Simulation summary

w-CoO(0001) with a bridging OH density of 5.7 × 10¹⁴ cm⁻² (Co native oxide model), reaction C3H9OSi* + H2O → C3H10OSi + OH* at a full inhibitor layer of (dimethylamino)trimethylsilane (bound by SiMe3(NMe2) + H* → SiC3H9* + C2H7N; 2.8 per nm²), A = 1.40 nm², P = 10 Pa | transition-state theory on optB88-vdW//r2SCAN+rVV10 (remark: r2SCAN+rVV10 missed its lab check on layers' densities and losses; a higher saddle may lie on the way; includes a rearrangement of the surface; the saddle may be that of another motion; the top comes before the co-reactant splits; this method nearly closes the oxide's gap) | lg(r<sub>net</sub> / s⁻¹) per site, competing pathways excluded, T = 150 °C: -4.1 | lg(r<sub>net</sub> / s⁻¹) per site, competing pathways excluded, T = 250 °C: -3.1 | lg(r<sub>net</sub> / s⁻¹) per site, competing pathways excluded, T = 350 °C: -2.5 | lg(r<sub>net</sub> / s⁻¹) per site, competing pathways excluded, T = 450 °C: -2.1
amorphous HfO<sub>2</sub> with 6.7×10¹⁴ OH/cm², reaction O-H* + Mo(NtBu)2(NMe2)2 → O-Mo(NtBu)2(NMe2)* + HNMe2 (Mo(NtBu)2(NMe2)2 = bis(tert-butylimido)bis(dimethylamido)molybdenum), A = 2.39 nm², P = 10 Pa | transition-state theory on HSE06-D3(BJ)//r2SCAN+rVV10 (remark: r2SCAN+rVV10 missed its lab check on sticking probabilities; one patch of a glass that a learned potential made) | lg(r<sub>net</sub> / s⁻¹) per site, competing pathways excluded, T = 150 °C: 4.2 | lg(r<sub>net</sub> / s⁻¹) per site, competing pathways excluded, T = 250 °C: 4.1 | lg(r<sub>net</sub> / s⁻¹) per site, competing pathways excluded, T = 350 °C: 4.1 | lg(r<sub>net</sub> / s⁻¹) per site, competing pathways excluded, T = 450 °C: 3.8
clean (110) surface of molybdenum, reaction MoO2Cl2 → MoO2Cl2* (between the inhibitors) at a full inhibitor layer of CF3C2H4SH (bound by CF3C2H4SH → C3H4SF3* + ½ H2; 5.9 per nm²), A = 1.54 nm², P = 10 Pa | transition-state theory on optB88-vdW//r2SCAN+rVV10 (remark: not checked against measurements; from a constrained structure, not a true saddle; its electronic state is in doubt; other bonds change too; the inhibitors move aside, over an unknown barrier; the top may be a constrained point on the way into the layer; with estimated vibrations) | lg(r<sub>net</sub> / s⁻¹) per site, competing pathways excluded, T = 250 °C: -30.1 | lg(r<sub>net</sub> / s⁻¹) per site, competing pathways excluded, T = 400 °C: -23.5 | lg(r<sub>net</sub> / s⁻¹) per site, competing pathways excluded, T = 550 °C: -19.3
non-crystalline RuO<sub>2</sub> skin on Ru(0001) carrying 3.8 OH groups per nm² (native oxide of ruthenium, modelled), reaction O-[C4H12NSi]* + Ru(EtCp)2 → O-Ru(EtCp)* + [C4H12NSi]EtCp (Ru(EtCp)2 = bis(ethylcyclopentadienyl)ruthenium) at a full inhibitor layer of bis(dimethylamino)dimethylsilane (bound by SiMe2(NMe2)2 + H* → SiC4H12N* + C2H7N; 1.9 per nm²), A = 1.57 nm², P = 10 Pa | transition-state theory on r2SCAN+rVV10 (remark: not checked against measurements; from a constrained structure, not a true saddle; one patch of a glass that a learned potential made; the final products' energy is unknown; with estimated vibrations) | lg(r<sub>net</sub> / s⁻¹) per site, competing pathways excluded, T = 150 °C: -54.2 | lg(r<sub>net</sub> / s⁻¹) per site, competing pathways excluded, T = 250 °C: -44.0 | lg(r<sub>net</sub> / s⁻¹) per site, competing pathways excluded, T = 350 °C: -37.0
clean (110) surface of tungsten, reaction [C8H17S]* + MoCl5 → Cl* + [C8H17S]MoCl4 at a full inhibitor layer of 1-octanethiol (bound by OctSH → C8H17S* + ½ H2; 6.1 per nm²), A = 1.48 nm², P = 10 Pa | transition-state theory on r2SCAN+rVV10 (remark: not checked against measurements; a higher saddle may lie on the way; from a constrained structure, not a true saddle; other bonds change too; the adsorbed precursor is ionized, so this holds only at about one per cell; the separated products may be too high; the top may be a constrained point on the way into the layer; with estimated vibrations) | lg(r<sub>net</sub> / s⁻¹) per site, competing pathways excluded, T = 250 °C: -16.8 | lg(r<sub>net</sub> / s⁻¹) per site, competing pathways excluded, T = 400 °C: -13.5 | lg(r<sub>net</sub> / s⁻¹) per site, competing pathways excluded, T = 550 °C: -11.3
amorphous WO<sub>3</sub> with 4.1 OH/nm² (model of the native oxide on W), reaction Ru(chd)(CO)3 → Ru(chd)(CO)2* + CO (Ru(chd)(CO)3 = tricarbonyl(1,3-cyclohexadiene)ruthenium), A = 1.46 nm², P = 10 Pa | transition-state theory on r2SCAN+rVV10 (remark: this method missed its lab check on sticking probabilities; a lower path may exist; one patch of a glass that a learned potential made) | lg(r<sub>net</sub> / s⁻¹) per site, competing pathways excluded, T = 150 °C: -11.9 | lg(r<sub>net</sub> / s⁻¹) per site, competing pathways excluded, T = 250 °C: -9.6 | lg(r<sub>net</sub> / s⁻¹) per site, competing pathways excluded, T = 350 °C: -8.0 | lg(r<sub>net</sub> / s⁻¹) per site, competing pathways excluded, T = 450 °C: -6.8
TiN(111), with a full layer of O in the places of the next N, and H on one O in three, reaction C5H13O3Si* + H2 → C5H14O3Si + H* at a full inhibitor layer of trimethoxy(propyl)silane (bound by Si(nPr)(OMe)3 + H* → SiC5H13O2* + CH4O; 1.8 per nm²), 1.62 nm² cell, gas at 10 Pa | transition-state theory on r2SCAN+rVV10 (remark: this method missed its lab check on layers' densities and losses) | lg(r<sub>net</sub> / s⁻¹) per site, competing pathways excluded, T = 150 °C: -26.8 | lg(r<sub>net</sub> / s⁻¹) per site, competing pathways excluded, T = 250 °C: -21.2 | lg(r<sub>net</sub> / s⁻¹) per site, competing pathways excluded, T = 350 °C: -17.3 | lg(r<sub>net</sub> / s⁻¹) per site, competing pathways excluded, T = 450 °C: -14.6
clean (0001) surface of ruthenium, reaction Ni(dmap)2 → C10H23N2NiO2* + H* (by C-H scission; Ni(dmap)2 = bis(1-dimethylamino-2-propoxo)nickel), A = 1.57 nm², P = 10 Pa | transition-state theory on r2SCAN+rVV10 (remark: this method missed its lab check on sticking probabilities; the adsorbed molecule has a nearly broken bond; with estimated vibrations) | lg(r<sub>net</sub> / s⁻¹) per site, competing pathways excluded, T = 150 °C: 4.2 | lg(r<sub>net</sub> / s⁻¹) per site, competing pathways excluded, T = 250 °C: 4.2 | lg(r<sub>net</sub> / s⁻¹) per site, competing pathways excluded, T = 350 °C: 4.1 | lg(r<sub>net</sub> / s⁻¹) per site, competing pathways excluded, T = 450 °C: 4.1
OH/H-terminated Si(100)-(2×1) (one of each per dimer, all OH on the same side of the dimer row), reaction Si-H* + Ru(tmm)(CO)3 → Si-Ru(CO)3(tmm·H)* (Ru(tmm)(CO)3 = tricarbonyl(trimethylenemethane)ruthenium) at a full inhibitor layer of (dimethylamino)trimethylsilane (bound by SiMe3(NMe2) + H* → SiC3H9* + C2H7N; 3.4 per nm²), A = 1.18 nm², P = 10 Pa | transition-state theory on HSE06-D3(BJ)//r2SCAN+rVV10 (remark: not checked against measurements; a surface atom is drawn up, over an unknown barrier; an electron may have moved between the precursor and the surface; from a constrained structure, not a true saddle; its electronic state is in doubt; other bonds change too; the final products' energy is unknown; with estimated vibrations) | lg(r<sub>net</sub> / s⁻¹) per site, competing pathways excluded, T = 150 °C: -75.2 | lg(r<sub>net</sub> / s⁻¹) per site, competing pathways excluded, T = 250 °C: -61.0 | lg(r<sub>net</sub> / s⁻¹) per site, competing pathways excluded, T = 350 °C: -51.4
hydroxylated monoclinic ZrO2(-111), with 4.5 bridging OH per nm², carrying the product of O-H* + Ru(cymene)(chd) → O-Ru(cymene)(chd·H)*, reaction Ru(cymene)(chd·H)* + H2 → RuH(cymene)(chd·H)* + H* (with that H on an atom that held the fragment), A = 1.33 nm², P = 10 Pa | transition-state theory on HSE06-D3(BJ)//r2SCAN+rVV10 (remark: not checked against measurements; a lower path may exist; the product can fall back, so it assumes a further step that takes 1 s; with estimated vibrations) | lg(r<sub>net</sub> / s⁻¹) per site, competing pathways excluded, T = 150 °C: -7.7 | lg(r<sub>net</sub> / s⁻¹) per site, competing pathways excluded, T = 250 °C: -8.3 | lg(r<sub>net</sub> / s⁻¹) per site, competing pathways excluded, T = 350 °C: -8.7 | lg(r<sub>net</sub> / s⁻¹) per site, competing pathways excluded, T = 450 °C: -9.0
bare Cu(111), reaction HfCl4 → HfCl3* + Cl* at a full inhibitor layer of FC6H4NH2 (bound by FC6H4NH2 → C6H5NF* + ½ H2; 5.4 per nm²), less one molecule per cell,, 1.48 nm² cell, gas at 10 Pa | transition-state theory on optB88-vdW//r2SCAN+rVV10 (remark: not checked against measurements; the inhibitors move aside, over an unknown barrier; the product can fall back, so it assumes a further step that takes 1 s; the top may be a constrained point on the way into the layer; with estimated vibrations) | lg(r<sub>net</sub> / s⁻¹) per site, competing pathways excluded, T = 150 °C: -17.1 | lg(r<sub>net</sub> / s⁻¹) per site, competing pathways excluded, T = 250 °C: -16.2 | lg(r<sub>net</sub> / s⁻¹) per site, competing pathways excluded, T = 350 °C: -15.5
2×1 reconstruction of the Si<sub>0.5</sub>Ge<sub>0.5</sub> (100) surface terminated with one hydrogen per dimerized atom, reaction Si-H* + Hf(NEtMe)4 → Si-NEtMe* + HfH(NEtMe)3 (Hf(NEtMe)4 = tetrakis(ethylmethylamido)hafnium), A = 1.22 nm², P = 10 Pa | transition-state theory on HSE06-D3(BJ)//r2SCAN+rVV10 (remark: r2SCAN+rVV10 missed its lab check on sticking probabilities; a lower path may exist; crowded by its periodic images; one random arrangement of the alloy; with estimated vibrations) | lg(r<sub>net</sub> / s⁻¹) per site, competing pathways excluded, T = 150 °C: -2.8 | lg(r<sub>net</sub> / s⁻¹) per site, competing pathways excluded, T = 250 °C: -2.8 | lg(r<sub>net</sub> / s⁻¹) per site, competing pathways excluded, T = 350 °C: -2.8 | lg(r<sub>net</sub> / s⁻¹) per site, competing pathways excluded, T = 450 °C: -2.7
amorphous Si3N4 with 4.3 NH2 and 4.3 NH per nm², carrying the product of N-H* + Ru(dmpd)2 → N-Ru(dmpd)* + Hdmpd, reaction Ru(dmpd)* + H2 → RuH* + Hdmpd, A = 1.16 nm², P = 10 Pa | transition-state theory on HSE06-D3(BJ)//r2SCAN+rVV10 (remark: not checked against measurements; a spin crossing wasn't calculated; its edge-sharing tetrahedra may be unusually reactive; one patch of a glass that a learned potential made; the precursor's own reaction is doubtful; the product can fall back, so it assumes a further step that takes 1 s; the saddle covers only part of the step; the slab has a lower form) | lg(r<sub>net</sub> / s⁻¹) per site, competing pathways excluded, T = 150 °C: -15.5 | lg(r<sub>net</sub> / s⁻¹) per site, competing pathways excluded, T = 250 °C: -12.3 | lg(r<sub>net</sub> / s⁻¹) per site, competing pathways excluded, T = 350 °C: -8.7 | lg(r<sub>net</sub> / s⁻¹) per site, competing pathways excluded, T = 450 °C: -6.2
methylated a-SiO<sub>2</sub> representing SiOCH, with surface densities of 2.8 nm⁻² for Si-CH<sub>3</sub> and 1.4 nm⁻² for OH, reaction O-H* + Ru(tmm)(CO)3 → O-Ru(CO)3(tmm·H)* (Ru(tmm)(CO)3 = tricarbonyl(trimethylenemethane)ruthenium) at a full inhibitor layer of (tert-butyl)(dimethylamino)dimethylsilane (bound by SiMe2(tBu)(NMe2) + H* → SiC6H15* + C2H7N; 0.7 per nm²), A = 1.45 nm², P = 10 Pa | transition-state theory on ωB97M-V//r2SCAN+rVV10 (remark: not checked against measurements; one patch of a glass that a learned potential made; the product can fall back, so it assumes a further step that takes 1 s; the slab may have a lower form; with estimated vibrations) | lg(r<sub>net</sub> / s⁻¹) per site, competing pathways excluded, T = 150 °C: -17.2 | lg(r<sub>net</sub> / s⁻¹) per site, competing pathways excluded, T = 250 °C: -16.1 | lg(r<sub>net</sub> / s⁻¹) per site, competing pathways excluded, T = 350 °C: -15.7
(0001)-oriented 4H-SiC whose topmost Si atoms each carry one chemisorbed H, reaction Si-H* + Hf(MeCp)2Me(OMe) → Si-OMe* + HfH(MeCp)2Me (Hf(MeCp)2Me(OMe) = methoxo(methyl)bis(methylcyclopentadienyl)hafnium), A = 0.98 nm², P = 10 Pa | transition-state theory on HSE06-D3(BJ)//r2SCAN+rVV10 (remark: r2SCAN+rVV10 missed its lab check on sticking probabilities; a lower path may exist; on the hexagonally stacked one of this polytype's two terraces; with estimated vibrations) | lg(r<sub>net</sub> / s⁻¹) per site, competing pathways excluded, T = 150 °C: -25.8 | lg(r<sub>net</sub> / s⁻¹) per site, competing pathways excluded, T = 250 °C: -21.9 | lg(r<sub>net</sub> / s⁻¹) per site, competing pathways excluded, T = 350 °C: -19.2 | lg(r<sub>net</sub> / s⁻¹) per site, competing pathways excluded, T = 450 °C: -17.3
clean (111) surface of rhodium, reaction MoO2Cl2 → MoO2Cl* + Cl* at a full inhibitor layer of (dimethylamino)trimethylsilane (bound by SiMe3(NMe2) → SiC5H14N* + ½ H2; 2.0 per nm²), A = 0.99 nm², P = 10 Pa | transition-state theory on rev-vdW-DF2//r2SCAN+rVV10 (remark: not checked against measurements; its electronic state is in doubt; r2SCAN+rVV10's magnetism here may be an artefact; the product can fall back, so it assumes a further step that takes 1 s; with estimated vibrations) | lg(r<sub>net</sub> / s⁻¹) per site, competing pathways excluded, T = 250 °C: 2.4 | lg(r<sub>net</sub> / s⁻¹) per site, competing pathways excluded, T = 400 °C: 2.9 | lg(r<sub>net</sub> / s⁻¹) per site, competing pathways excluded, T = 550 °C: 0.2
hydroxylated rutile SnO<sub>2</sub>(110), with 4.7 terminal OH and 4.7 bridging OH per nm², reaction O-[C3H9Si]* + HfCl4 → O-HfCl3* + [C3H9Si]Cl at a full inhibitor layer of (dimethylamino)trimethylsilane (bound by SiMe3(NMe2) + H* → SiC3H9* + C2H7N; 2.3 per nm²), less one molecule per cell,, A = 1.29 nm², P = 10 Pa | transition-state theory on r2SCAN+rVV10 (remark: not checked against measurements; from a constrained structure, not a true saddle; sensitive to the slab's thickness; with estimated vibrations) | lg(r<sub>net</sub> / s⁻¹) per site, competing pathways excluded, T = 150 °C: -17.2 | lg(r<sub>net</sub> / s⁻¹) per site, competing pathways excluded, T = 250 °C: -11.4 | lg(r<sub>net</sub> / s⁻¹) per site, competing pathways excluded, T = 350 °C: -7.5
amorphous TiO2 with 4.1 OH per nm², carrying the product of Mo(C6H6)2 → Mo(C6H6)* + C6H6, reaction Mo(C6H6)* + H2 → Mo(H2)* + C6H6 (with the co-reactant's H-H bond parted), 1.46 nm² cell, gas at 10 Pa | transition-state theory on rev-vdW-DF2//r2SCAN+rVV10 (remark: not checked against measurements; a lower path may exist; a spin crossing wasn't calculated; one patch of a glass that a learned potential made; the adsorbed product is no minimum; the precursor's own reaction is doubtful) | lg(r<sub>net</sub> / s⁻¹) per site, competing pathways excluded, T = 150 °C: -7.7 | lg(r<sub>net</sub> / s⁻¹) per site, competing pathways excluded, T = 250 °C: -4.8 | lg(r<sub>net</sub> / s⁻¹) per site, competing pathways excluded, T = 350 °C: -3.0 | lg(r<sub>net</sub> / s⁻¹) per site, competing pathways excluded, T = 450 °C: -2.0
amorphous MoO3 with 4.1 OH per nm² (a model of molybdenum's native oxide), reaction O-H* + Hf(MeCp)2Me2 → O-Hf(MeCp)2Me* + CH4 (Hf(MeCp)2Me2 = dimethylbis(methylcyclopentadienyl)hafnium), 1.46 nm² cell, gas at 10 Pa | transition-state theory on HSE06-D3(BJ)//r2SCAN+rVV10 (remark: r2SCAN+rVV10 missed its lab check on sticking probabilities; from a constrained structure, not a true saddle; one patch of a glass that a learned potential made; with estimated vibrations) | lg(r<sub>net</sub> / s⁻¹) per site, competing pathways excluded, T = 150 °C: 0.2 | lg(r<sub>net</sub> / s⁻¹) per site, competing pathways excluded, T = 250 °C: -0.2 | lg(r<sub>net</sub> / s⁻¹) per site, competing pathways excluded, T = 350 °C: -0.4 | lg(r<sub>net</sub> / s⁻¹) per site, competing pathways excluded, T = 450 °C: -0.6
bare cubic TaN(100), distorted, reaction MoO2Br2 → MoO2Br* + Br*, A = 1.54 nm², P = 10 Pa | transition-state theory on r2SCAN+rVV10 (remark: this method missed its lab check on sticking probabilities; a structure isn't fully relaxed; other bonds change too; the ideal slab's distortion is peculiar to this cell; the product can fall back, so it assumes a further step that takes 1 s) | lg(r<sub>net</sub> / s⁻¹) per site, competing pathways excluded, T = 150 °C: -4.1 | lg(r<sub>net</sub> / s⁻¹) per site, competing pathways excluded, T = 250 °C: -3.2 | lg(r<sub>net</sub> / s⁻¹) per site, competing pathways excluded, T = 350 °C: -2.6 | lg(r<sub>net</sub> / s⁻¹) per site, competing pathways excluded, T = 450 °C: -2.1
amorphous Al<sub>2</sub>O<sub>3</sub> with 7.2 OH/nm² after Ru(chd)(CO)<sub>3</sub> → Ru(chd)(CO)<sub>2</sub>* + CO, reaction Ru(chd)(CO)2* + H2 → RuH(CO)2(chd·H)* (and then RuC8H10O2 leaves to the gas), A = 1.11 nm², P = 10 Pa | transition-state theory on r2SCAN+rVV10 (remark: not checked against measurements; an upper limit; one patch of a glass that a learned potential made; the path runs on past a lower product; the saddle covers only part of the step; the saddle may be that of another motion; the slab has a lower form; with estimated vibrations) | lg(r<sub>net</sub> / s⁻¹) per site, competing pathways excluded, T = 150 °C: -9.9 | lg(r<sub>net</sub> / s⁻¹) per site, competing pathways excluded, T = 250 °C: -6.5 | lg(r<sub>net</sub> / s⁻¹) per site, competing pathways excluded, T = 350 °C: -4.2 | lg(r<sub>net</sub> / s⁻¹) per site, competing pathways excluded, T = 450 °C: -2.6